Formula	Symmetry	System	Functional	Result
AlGeO$_3$	P$\bar{3}$1m	-	DFT-r2SCAN	formation enthalpy -2.46 eV/atom
Ni$_4$O(PO$_4$)$_2$	P2$_1$/c	-	r2SCAN+U	calculated direct band gap 3.17 eV
BaZnOSe	P6$_3$mc	-	AMSET (on r2SCAN's bands)	electron mobility μ$_n$ in the solar cell 90.7 cm² V⁻¹ s⁻¹; hole mobility μ$_p$ in the solar cell 13.7 cm² V⁻¹ s⁻¹
MnCu$_3$	Pm$\bar{3}$m	-	DFT-r2SCAN	atomic volume 12.4 A^3/atom
BaS$_4$O$_{13}$	C2/c	-	G0W0 from r2SCAN	lowest direct r2SCAN+G0W0 bandgap 9.09 eV; smallest vertical gap minus band gap by single-shot GW on r2SCAN orbitals 0.00 eV
GdZnSn(10$\bar{1}$3) surface	P6$_3$/mmc	-	DFT-r2SCAN	surface energy per unit area 1.15 J/m2
Cd$_2$ZnS$_3$	Imm2	-	DFT-r2SCAN	calculated bandgap 1.77 eV
yttrium aluminium monoclinic (YAM)	-	-	DFT-HSE06	calculated bandgap 6.03 eV
NaMg$_4$As$_3$(001) surface	P4/mmm	-	DFT-r2SCAN	surface energy per unit area 0.15 J/m2
low-temperature Mn$_4$Al$_{11}$(012) surface	-	-	DFT-r2SCAN	surface energy per unit area 1.52 J/m2
CaNi2As2	I4/mmm	(105) surface, no spin	DFT-r2SCAN	surface energy per unit area 0.75 J/m2
ordered Mg$_{0.75}$Hg$_{0.25}$Te	P$\bar{4}$3m	-	DFT-r2SCAN	K$_0$ 38 GPa